Simulation summary

α-cristobalite SiO2(101) with 4.9 Si-H per nm², recoil ejection of SiH from the surface, SiH launched as a whole along the outward normal, its Si having 3 bonds to surface O and lying 1.35 Å below the outermost atom, 1.63 nm² surface cell, T = 0 K by PBEsol on r2SCAN geometries (remark: not checked against measurements) => energy to remove a neutral SiH fragment to infinity without any relaxation 16.53 eV
gas-phase dissociative electron attachment e⁻ + CH2=C=CH2 → CH2C≡CH⁻ + H, parent molecule: allene by CCSD(T)//ωB97X-D3(BJ) (remark: not checked against measurements) => thermochemical threshold at 0 K 2.94 eV
MoO2Br2 + BCl3 → MoO(BCl2O)Br2Cl (addition, gas phase) by PW6B95-D3(BJ)//ωB97X-D3(BJ) (remark: not checked against measurements) => singlet TS enthalpy relative to isolated reactants (T = 298 K) 5.9 kJ/mol
reaction MoH2Cp2* → MoHCp2* + H* on Mo(110) precovered with 11.4 O per nm², slab area 1.75 × 10⁻¹⁴ cm² per cell by RPBE//rev-vdW-DF2 (remark: the layer has a lower arrangement that the search missed; the barrier may be far too high, as the path may not begin at the reactant's lowest pose; the layer rearranges into a higher form than its reference, and a lower one may exist; a lower path, on which other bonds change too, may exist; the reactant is unbound in this method, so this means little) => activation energy (E_a) relative to the adsorbed reactant state 2.22 eV